DFT results

the reaction cyclo[C(CH3)N(CH3)SiN(CH3)]* → SiN(C(CH3)(NCH3))(CH3)* on Ru(10-11) was studied in harmonic transition-state theory on r2SCAN+rVV10//rev-vdW-DF2 (remark: the same calculation in rev-vdW-DF2 missed its lab check on barriers), where its log10(k_1/s⁻¹), forward step, T = 200 °C equals 11.3, its log10(k_1/s⁻¹), forward step, T = 300 °C equals 11.6, its log10(k_1/s⁻¹), forward step, T = 400 °C equals 11.8 and its log10 k_b(300 °C) in s⁻¹, backward reaction equals 4.8.
Within harmonic transition-state theory on optB88-vdW//rev-vdW-DF2, the reaction MoO2Cl2* + Al* → MoO2Cl* + AlCl* on Mo(321) (remark: the same calculation in rev-vdW-DF2 missed its lab check on barriers; the barrier may be too low, as DFT didn't follow the whole path) is found to have a common logarithm of the rate constant of the forward reaction in s⁻¹ per site, at 200 °C and unit coverages of 6.9, a common logarithm of the rate constant of the forward reaction in s⁻¹ per site, at 300 °C and unit coverages of 8.0, a common logarithm of the rate constant of the forward reaction in s⁻¹ per site, at 400 °C and unit coverages of 8.8 and a log10 of the reverse rate constant in s⁻¹ at 300 °C, per site at unit coverages of 6.0.
the reaction CH2N* → HCN* + H* on Ir(111) was studied in harmonic transition-state theory on optB88-vdW//rev-vdW-DF2 (remark: the same calculation in rev-vdW-DF2 missed its lab check on barriers; the saddle is mainly another motion than the bond's breaking), where its log10(k_1/s⁻¹), forward step, T = 200 °C equals 2.7, its log10(k_1/s⁻¹), forward step, T = 300 °C equals 4.5, its log10(k_1/s⁻¹), forward step, T = 400 °C equals 5.8 and its log10 of the reverse rate constant in s⁻¹ at 300 °C, per site at unit coverages equals 5.5.
the reaction Rh(hfac)* → Rh(CF3C(O)CC(CF3)O)* + H* on Rh(111) (hfac: hexafluoroacetylacetonate) was studied in harmonic transition-state theory on RPBE//rev-vdW-DF2, where its log10(k_1/s⁻¹), forward step, T = 200 °C equals 3.5, its log10(k_1/s⁻¹), forward step, T = 300 °C equals 5.2, its log10(k_1/s⁻¹), forward step, T = 400 °C equals 6.4 and its log10 of the reverse rate constant in s⁻¹ at 300 °C, per site at unit coverages equals 5.0.